First-principles data

We ran CCSD(T)//PBE0-D3(BJ) on the gas-phase reaction [WF5]2 → 2 WF5 (remark: not checked against measurements; a ground state's spin is unsure) and found that its Δ_dissH(298 K) is 156.4 kJ mol⁻¹. We ran ωB97M(2)//PBE0-D3(BJ) on the gas-phase reaction Ti2Br8 → 2 TiBr4 (remark: not checked against measurements) and found that its enthalpy change of dissociation at 298 K is 13.2 kJ mol⁻¹. We ran CCSD(T)//PBE0-D3(BJ) on the gas-phase reaction [BCl2(NH2)]2 → 2 BCl2(NH2) (remark: not checked against measurements) and found that its Δ_dissH(298 K) is 69.6 kJ mol⁻¹. We ran CCSD(T)//PBE0-D3(BJ) on the gas-phase reaction [Pb(NH2)2]2 → 2 Pb(NH2)2 (remark: not checked against measurements) and found that its Δ_dissH(298 K) is 154.3 kJ mol⁻¹. When the gas-phase reaction [ZnMeEt]2 → 2 ZnMeEt is calculated with PBE0-D3(BJ) (remark: not checked against measurements; the dimer is a loose pair), the Δ_dissH(298 K) is 19.1 kJ mol⁻¹ and the entropy change of the reaction at 298 K and 1 bar is 172 J/(mol K). We ran r²SCAN-D4//PBE0-D3(BJ) on the gas-phase reaction [MoCp(CO)3]2 → 2 MoCp(CO)3 (remark: not checked against measurements) and found that its Δ_dissH(298 K) is 165.4 kJ mol⁻¹. When the gas-phase reaction [InH2(OiPr)]2 → 2 InH2(OiPr) is calculated with r²SCAN-D4//PBE0-D3(BJ) (remark: not checked against measurements), the Δ_dissH(298 K) is 212.7 kJ mol⁻¹. When the gas-phase reaction [BiCl3]2 → 2 BiCl3 is calculated with CCSD(T)//PBE0-D3(BJ) (remark: not checked against measurements), the Δ_dissH(298 K) is 47.1 kJ mol⁻¹. When the gas-phase reaction Ru2Cl4(CO)6 → 2 RuCl2(CO)3 is calculated with CCSD(T)//PBE0-D3(BJ) (remark: not checked against measurements), the enthalpy change of dissociation at 298 K is 225.8 kJ mol⁻¹. When the gas-phase reaction [NiI2]2 → 2 NiI2 is calculated with ωB97M(2)//PBE0-D3(BJ) (remark: not checked against measurements; a ground state's spin is unsure), the Δ_dissH(298 K) is 154.0 kJ mol⁻¹. We ran ωB97M-V//PBE0-D3(BJ) on the gas-phase reaction [InBr]2 → 2 InBr and found that its Δ_dissH(298 K) is 83.1 kJ mol⁻¹, its reaction Gibbs free energy at 298 K and 1 bar is 44 kJ mol⁻¹, its reaction Gibbs free energy at 500 K and 1 bar is 14 kJ mol⁻¹ and its reaction Gibbs free energy at 700 K and 1 bar is -15 kJ mol⁻¹. When the gas-phase reaction [Hf(OH)4]2 → 2 Hf(OH)4 is calculated with CCSD(T)//PBE0-D3(BJ) (remark: not checked against measurements), the Δ_dissH(298 K) is 154.3 kJ mol⁻¹. We ran r²SCAN-D4//PBE0-D3(BJ) on the gas-phase reaction [Mg(NHtBu)2]2 → 2 Mg(NHtBu)2 (remark: not checked against measurements) and found that its Δ_dissH(298 K) is 258.3 kJ mol⁻¹. We ran ωB97M-V//PBE0-D3(BJ) on the gas-phase reaction [Ga(CF3)3]2 → 2 Ga(CF3)3 (remark: the dimer is a loose pair) and found that its Δ_dissH(298 K) is 89.2 kJ mol⁻¹, its reaction Gibbs free energy at 298 K and 1 bar is 29 kJ mol⁻¹, its reaction Gibbs free energy at 500 K and 1 bar is -13 kJ mol⁻¹ and its reaction Gibbs free energy at 700 K and 1 bar is -55 kJ mol⁻¹. When the gas-phase reaction [AlCl2(OEt)]2 → 2 AlCl2(OEt) is calculated with r²SCAN-D4//PBE0-D3(BJ) (remark: not checked against measurements), the Δ_dissH(298 K) is 297.5 kJ mol⁻¹. We ran CCSD(T)//PBE0-D3(BJ) on the gas-phase reaction [BH2(SMe)]2 → 2 BH2(SMe) (remark: not checked against measurements) and found that its Δ_dissH(298 K) is 79.6 kJ mol⁻¹.